Simulation summary

compound  space group  theory  formation energy from the elements [eV per atom]
W7Tc5Zn2Si22  P4/mmm  r2SCAN meta-GGA  -0.37
Na2BN  Imm2  r2SCAN meta-GGA  -0.35
Cu2Al2Te3S  C2  r²SCAN+rVV10  -0.51
CsRbNi15In13Sb4  R3m  r²SCAN+rVV10  -0.25